Calculated properties

Crystal & System & Method & Remark & Result \\
\hline
perovskite cell of 8 SrTiO$_3$ units with co-substitution of 1 Sr by Ca and 1 Ti by Zr & one quasi-random cell, stress-free, space group P1, pseudocubic axes a ≤ b ≤ c & PBEsol on r2SCAN+rVV10 geometries & not checked against measurements & mean Born effective charge Z*$_{aa}$ of Sr 2.53 e; site-averaged b-axis Born effective charge of strontium 2.53 e; average c-axis Born charge of strontium 2.56 e; mean Born effective charge Z*$_{aa}$ of Ca 2.55 e; site-averaged b-axis Born effective charge of calcium 2.66 e; average c-axis Born charge of calcium 2.37 e \\
RP-phase Sr$_4$Ti$_3$O$_{10}$ co-doped with 1 K at the Sr site and 1 Ta at the Ti site per 2 f.u. & lowest arrangement found, stress-free, space group C2, the ideal Ruddlesden-Popper cell's axes a ≤ b & PBEsol on r2SCAN+rVV10 geometries & not checked against measurements & mean Born effective charge Z*$_{aa}$ of Sr 2.46 e; site-averaged b-axis Born effective charge of strontium 2.47 e; average c-axis Born charge of strontium 2.66 e; mean Born effective charge Z*$_{aa}$ of K 1.10 e; site-averaged b-axis Born effective charge of potassium 1.11 e; average c-axis Born charge of potassium 1.42 e \\
Sr$_5$Ti$_4$O$_{13}$:La,Sc (RP structure, 2 La_Sr and 2 Sc_Ti per 2 f.u.) & lowest arrangement found, stress-free, space group P-1, the ideal Ruddlesden-Popper cell's axes a ≤ b & PBEsol on r2SCAN+rVV10 geometries & not checked against measurements & mean Born effective charge Z*$_{aa}$ of Sr 2.44 e; site-averaged b-axis Born effective charge of strontium 2.45 e; average c-axis Born charge of strontium 2.78 e; mean Born effective charge Z*$_{aa}$ of La 4.08 e; site-averaged b-axis Born effective charge of lanthanum 4.20 e; average c-axis Born charge of lanthanum 4.01 e \\